Simulation summary

| Compound | Symmetry | Case | Theory | Remark | εs |
|---|---|---|---|---|---|
| Ag3K3P2 | R-3m, no. 166 | - | r2SCAN+D4 | - | 12 |
| Zn4BeSeTe4 | Imm2, no. 44 | +1.5% (001) biaxial strain | GGA-PBEsol | - | 11 |
| InS | Pnnm | +0.5% biaxial strain in the (100) plane | GGA-PBEsol | - | 19 |
| GaSiO3 | P-31m, no. 162 | [0001], [11-20] shear strain component = +2.25% | GGA-PBEsol | - | 8 |
| potassium bismuth sulfide | R3m, no. 160 | at 3 GPa | GGA-PBEsol | - | 27 |
| GaCs2Cl5 | I4mm, no. 107 | with the lattice vectors of Cs2InCl5 | r2SCAN+D4 | - | 5 |
| Al2TeSSe | Cc | - | GGA-PBEsol | - | 8 |
| Cs2GeCl5Br | I4mm | - | r²SCAN | - | 5 |
| Ga4CaSr5As8 | C2, no. 5 | - | GGA-PBEsol | doubtful | 20 |
| indium niobate | C2/m, no. 12 | - | GGA-PBEsol | - | 19 |
| InLiCs2Cl6 | P-3m1, no. 164 | - | r²SCAN | - | 8 |
| Zn5Mg2S7 | R3m, no. 160 | - | GGA-PBEsol | - | 8 |
| YKFr2I6 | Fm-3m, no. 225 | with the lattice vectors of Fr2KYBr6 | r²SCAN | - | 7 |
| Zn4S3Se | P-4m2 | - | r²SCAN | - | 9 |
| FrKCl2 | R-3m | - | r2SCAN+D3(BJ) | - | 5 |
| Ca2SnS3 | P-3m1 | - | GGA-PBEsol | - | 27 |